Simulation summary

GeAsSe (Pnna, No. 52), Ni interstitial (Ni(i)) by G₀W₀@r2SCAN + r2SCAN+rVV10 relaxation energies (remark: a lower state may be missing; less sure for a partly filled d or f shell; not converged with the cell's size; not checked against measurements) => (+1/0) defect level above the top of the valence band 1.04 eV
sapphire (alumina), B interstitial (B(i)) by G₀W₀@r2SCAN + r2SCAN relaxation energies (remark: a lower state may be missing; the host's gap may be too narrow; not converged with the cell's size; not checked against measurements) => (-2/-3) defect level above the top of the valence band 7.22 eV
periclase (magnesium oxide), P substitutional on O (PO), net magnetization 0 μB (q = +5), 1 μB (q = +4) by r2SCAN (remark: it has rearranged away from the named sites; one charge is never the lowest (negative U); an unsure charge correction; this method missed its lab check) => (+5/+4) defect level above the top of the valence band 1.10 eV, (+5/+4) defect level below the bottom of the conduction band 4.60 eV
anatase titanium dioxide (I4_1/amd, No. 141), vanadium substitutional on Ti, charge-state-specific ground-state geometry by HSE06 (remark: not checked against measurements) => (+1/0) defect level above the top of the valence band 2.09 eV, pressure derivative of the (+1/0) level position above the valence-band maximum 4 meV/GPa, pressure dependence of the (+1/0) level depth below EC, d(EC − ET)/dP -5 meV/GPa